crystal; space group; theory; result
Al3Cu3Ru; R3m; PET-MAD-S 1.6 (machine-learned potential); "c44 62.82 GPa; isotropic Poisson ratio (VRH) 0.296; isotropic aggregate VP 5.515 km s⁻¹; polycrystalline transverse sound velocity 2.968 km s⁻¹; Debye temperature ΘD from the average sound velocity 414.8 K"
TiHf2S4Se2; P3m1; PET-MAD-S 1.6+D3(BJ) (machine-learned potential); "c44 11.21 GPa; isotropic Poisson ratio (VRH) 0.222"
HgPb4S5; I4/mmm; PET-MAD-S 1.6 (machine-learned potential); "c44 7.30 GPa; isotropic Poisson ratio (VRH) 0.291"
GaZn3Li4Ca2; P-4m2; MACE-MPA-0 (machine-learned potential); "c44 15.32 GPa; isotropic Poisson ratio (VRH) 0.336; isotropic aggregate VP 3.735 km s⁻¹; polycrystalline transverse sound velocity 1.858 km s⁻¹; Debye temperature ΘD from the average sound velocity 226.1 K"
NiWP2; P63/mmc; PET-OMat-S (machine-learned potential); "c44 121.7 GPa; isotropic Poisson ratio (VRH) 0.251; isotropic aggregate VP 5.613 km s⁻¹; polycrystalline transverse sound velocity 3.238 km s⁻¹; Debye temperature ΘD from the average sound velocity 447.8 K"
Ag4Ni4Bi; I4/mmm; PET-OMat-S (machine-learned potential); "c44 39.65 GPa; isotropic Poisson ratio (VRH) 0.369; isotropic aggregate VP 3.792 km s⁻¹; polycrystalline transverse sound velocity 1.729 km s⁻¹; Debye temperature ΘD from the average sound velocity 231.6 K"
BaMg6Ag4; P-6m2; MACE-MPA-0 (machine-learned potential); "c44 23.76 GPa; isotropic Poisson ratio (VRH) 0.289; isotropic aggregate VP 3.752 km s⁻¹; polycrystalline transverse sound velocity 2.044 km s⁻¹; Debye temperature ΘD from the average sound velocity 237.8 K"
LiZrPtGa; F-43m; DFT-PBEsol; "c44 103.6 GPa; median optical transition energy E_med 3.070 eV; isotropic Poisson ratio (VRH) 0.290; isotropic aggregate VP 4.924 km s⁻¹; polycrystalline transverse sound velocity 2.679 km s⁻¹; Debye temperature ΘD from the average sound velocity 357.5 K"
HfMnIrSn; F-43m; DFT-r2SCAN; "c44 118.8 GPa; isotropic Poisson ratio (VRH) 0.273; isotropic aggregate VP 5.056 km s⁻¹; polycrystalline transverse sound velocity 2.824 km s⁻¹; Debye temperature ΘD from the average sound velocity 371.1 K"
Ti2InN; R-3m; MACE-MPA-0 (machine-learned potential); "c44 55.02 GPa; isotropic Poisson ratio (VRH) 0.274; isotropic aggregate VP 6.088 km s⁻¹; polycrystalline transverse sound velocity 3.396 km s⁻¹; Debye temperature ΘD from the average sound velocity 460.2 K"
Ga6NP4As; P3m1; DFT-PBEsol; "c44 45.16 GPa; isotropic Poisson ratio (VRH) 0.271; empirically predicted hardness HV 7.115 GPa; isotropic aggregate VP 5.716 km s⁻¹; polycrystalline transverse sound velocity 3.204 km s⁻¹; Debye temperature ΘD from the average sound velocity 397.7 K"
PdIrNi4Ge2; P-4m2; SevenNet-l3i5 (machine-learned potential); "c44 51.91 GPa; isotropic Poisson ratio (VRH) 0.412; isotropic aggregate VP 4.505 km s⁻¹; polycrystalline transverse sound velocity 1.743 km s⁻¹; Debye temperature ΘD from the average sound velocity 251.1 K"
Xe; Fm-3m; HSE06+D3; "c44 1.34 GPa; isotropic Poisson ratio (VRH) 0.277"
Co2Pd7; P-31m; MACE-MPA-0 (machine-learned potential); "c44 58.58 GPa; isotropic Poisson ratio (VRH) 0.338; isotropic aggregate VP 4.740 km s⁻¹; polycrystalline transverse sound velocity 2.348 km s⁻¹; Debye temperature ΘD from the average sound velocity 320.9 K"
Ba4P2S; Fd-3m; DFT-PBEsol; "c44 9.86 GPa; isotropic Poisson ratio (VRH) 0.412"
Ga2BNAs2; P3m1; PET-OMat-S (machine-learned potential); "c44 50.61 GPa; isotropic Poisson ratio (VRH) 0.257; isotropic aggregate VP 5.567 km s⁻¹; polycrystalline transverse sound velocity 3.183 km s⁻¹; Debye temperature ΘD from the average sound velocity 415.8 K"
FePtAuCu; I-4m2; EAM (force field); "c44 77.37 GPa; isotropic Poisson ratio (VRH) 0.372; isotropic aggregate VP 3.930 km s⁻¹; polycrystalline transverse sound velocity 1.775 km s⁻¹; Debye temperature ΘD from the average sound velocity 250.7 K"
lithium perrhenate (LiReO4); I41cd; MACE-MPA-0+D3(BJ) (machine-learned potential); "c44 13.37 GPa; isotropic Poisson ratio (VRH) 0.382; isotropic aggregate VP 2.919 km s⁻¹; polycrystalline transverse sound velocity 1.276 km s⁻¹; Debye temperature ΘD from the average sound velocity 174.1 K"
cesium tetrafluoromanganate(II) (Cs2MnF4); I4/mmm; DFT-r2SCAN; "c44 9.00 GPa; highest spin moment of any atom 4.616 Bohr magnetons; isotropic Poisson ratio (VRH) 0.324; isotropic aggregate VP 3.561 km s⁻¹; polycrystalline transverse sound velocity 1.816 km s⁻¹; Debye temperature ΘD from the average sound velocity 224.4 K"
Pd2Nb5; I4/mmm; MACE-MPA-0 (machine-learned potential); "c44 40.63 GPa; isotropic Poisson ratio (VRH) 0.373; isotropic aggregate VP 5.220 km s⁻¹; polycrystalline transverse sound velocity 2.347 km s⁻¹; Debye temperature ΘD from the average sound velocity 304.7 K"
CuCo3WTa; R3m; MACE-MPA-0 (machine-learned potential); "c44 73.72 GPa; isotropic Poisson ratio (VRH) 0.351; isotropic aggregate VP 4.998 km s⁻¹; polycrystalline transverse sound velocity 2.398 km s⁻¹; Debye temperature ΘD from the average sound velocity 345.1 K"
Ga4P3Bi; I-42m; PET-OMat-S (machine-learned potential); "c44 51.43 GPa; isotropic Poisson ratio (VRH) 0.227; isotropic aggregate VP 4.703 km s⁻¹; polycrystalline transverse sound velocity 2.794 km s⁻¹; Debye temperature ΘD from the average sound velocity 321.5 K"
MnPtSrGe2; I-4m2; MACE-MPA-0 (machine-learned potential); "c44 46.04 GPa; isotropic Poisson ratio (VRH) 0.286; isotropic aggregate VP 4.012 km s⁻¹; polycrystalline transverse sound velocity 2.195 km s⁻¹; Debye temperature ΘD from the average sound velocity 269.1 K"
Zn4S2SeTe; P3m1; PET-MAD-S 1.6 (machine-learned potential); "c44 25.29 GPa; isotropic Poisson ratio (VRH) 0.295; isotropic aggregate VP 4.572 km s⁻¹; polycrystalline transverse sound velocity 2.467 km s⁻¹; Debye temperature ΘD from the average sound velocity 290.3 K"